Compound; Symmetry; System; Method; Remark; E_surf [J m-2]
CuFe2S3(010) slab; No. 62; 9.6 Å slab; HISS; doubtful: it includes the strain energy of another functional's geometry; 0.04